We ran HSE06 on r²SCAN geometries on an O atom (bonded to 1 In and 2 Ga; 2.97 Å from the defect) at an O vacancy holding two H (charge +2; as one H on metal and a hydroxyl; the missing O was bonded to 2 Ga and 1 Zn; nearest metals Ga at 1.9 Å, Ga at 2.2 Å, Zn at 2.6 Å, Ga at 3.0 Å and Ga at 3.6 Å) in amorphous indium gallium zinc oxide with an atomic ratio of In:Ga:Zn = 1:4:1 (remark: such values missed their lab check; a learned potential made the glass) and found that its quadrupole coupling C_Q of ¹⁷O is 5.52 MHz.

When an O atom (bonded to 2 In and 2 Zn at 1.90 to 2.42 Å) in amorphous In-Zn-O with In:Zn = 1:2 (quenched sample no. 7, free of defects) is calculated with r²SCAN with semicore states (remark: such values missed their lab check; a learned potential made the glass), the quadrupole coupling C_Q of ¹⁷O is -2.21 MHz.

We ran r²SCAN on an O atom (bonded to 3 In and 1 Ga; to 2 In and 1 Ga without the defect; 2.84 Å from the defect) at an O vacancy with one H 3.6 Å away (charge -1; as H on metal; the missing O was bonded to 1 In and 2 Ga; the metals nearest to the vacant site are In at 1.5 Å, Ga at 1.7 Å, In at 2.5 Å, Ga at 3.0 Å and Ga at 3.3 Å) in amorphous In-Ga oxide (In:Ga = 1:2) (remark: such values missed their lab check; a learned potential made the glass; metals trap two of the electrons, and in HSE06 such forms are almost never as stable as charge +1) and found that its quadrupole coupling C_Q of ¹⁷O is -1.56 MHz and its field-gradient asymmetry η is 0.75.

When an O atom (bonded to 1 In and 3 Zn; 2.78 Å from the defect) at interstitial H (charge +1; as a hydroxyl; nearest metals Zn at 2.2 Å, Zn at 2.4 Å, Zn at 2.4 Å, Zn at 2.5 Å and Zn at 3.2 Å) in amorphous In-Ga-Zn oxide (In:Ga:Zn = 2:1:3) is calculated with HSE06 on r²SCAN geometries (remark: such values missed their lab check; a learned potential made the glass; includes a lasting rearrangement of the glass; the sign means little, as η is near 1), the quadrupole coupling C_Q of ¹⁷O is 2.00 MHz.

When an O atom (bonded to 3 Ga and 1 Zn; 3.81 Å from the defect) at an O vacancy holding two H (charge +2; as one H on metal and a hydroxyl; the missing O was bonded to 2 Ga and 2 Zn; nearest metals Ga at 1.7 Å, Ga at 2.3 Å, Zn at 2.4 Å, Zn at 2.5 Å and Ga at 3.5 Å) in amorphous Ga-Zn-O with Ga:Zn = 2:1 is calculated with HSE06 on r²SCAN geometries (remark: such values missed their lab check; a learned potential made the glass), the quadrupole coupling C_Q of ¹⁷O is 3.99 MHz.

When an O atom (neighbours Ga at 1.81 Å (which has 4 O), In at 2.15 Å (6 O), In at 2.17 Å (4 O); 2.85 Å from the defect) at an O vacancy holding one H (charge -1; as H on metal; the missing O was bonded to 2 In, 1 Ga and 1 Zn; nearest metals Ga at 2.1 Å, In at 2.1 Å, Zn at 2.5 Å, In at 2.5 Å and In at 3.6 Å) in amorphous indium gallium zinc oxide with an atomic ratio of In:Ga:Zn = 3:2:1 is calculated with HSE06 on r²SCAN geometries (remark: such values missed their lab check; a learned potential made the glass; metals trap two of the electrons, and in HSE06 such forms are almost never as stable as charge +1; includes a lasting rearrangement of the glass), the quadrupole coupling C_Q of ¹⁷O is 5.18 MHz and the field-gradient asymmetry η is 0.32.

When an O atom (neighbours Ga at 1.94 Å (which has 4 O), Zn at 2.00 Å (4 O), Zn at 2.05 Å (3 O), Zn at 2.10 Å (3 O); 2.64 Å from the defect) at interstitial H (charge -1; as H on metal; nearest metals Zn at 1.6 Å, Zn at 1.7 Å, Zn at 2.9 Å, Zn at 3.1 Å and Zn at 3.2 Å) in amorphous indium gallium zinc oxide with an atomic ratio of In:Ga:Zn = 1:3:6 is calculated with LAK on r²SCAN geometries (remark: such values missed their lab check; a learned potential made the glass; usually not the lowest form at this charge; includes a lasting rearrangement of the glass; the sign means little, as η is near 1), the quadrupole coupling C_Q of ¹⁷O is -2.24 MHz and the field-gradient asymmetry η is 0.93.

We ran LAK on r²SCAN geometries on an O atom (bonded to 1 In and 2 Ga at 1.85 to 2.24 Å) in amorphous In-Ga-O with In:Ga = 1:1 (quenched sample no. 6, free of defects) (remark: such values missed their lab check; a learned potential made the glass) and found that its quadrupole coupling C_Q of ¹⁷O is -4.24 MHz.